DFT results

When a silver-on-tin substitution in MnCo2Sn in Fm-3m (1 in 8) is calculated with DFT (r2SCAN), the density of states within about 0.4 eV of the Fermi level is 0.625 states/eV per atom, the spin polarisation near the Fermi level is -15.06 %, the net spin moment of the cell is 43.3 μB and the largest spin moment on one atom is 3.462 μB.

We ran r²SCAN+D3(BJ)-ATM+SOC on a germanium-on-gallium substitution in Sc2Pt2Ga in Immm (1 in 6) and found that its density of states within about 0.4 eV of the Fermi level is 0.605 states/eV per atom.

When Na substituting for Ta in Ta2N in P-31m (1 in 18) is calculated with r²SCAN+SOC, the density of states within about 0.4 eV of the Fermi level is 0.300 states/eV per atom.

When RhNi2Al4 in C2/m is calculated with DFT (PBEsol), the density of states within about 0.4 eV of the Fermi level is 0.242 states/eV per atom.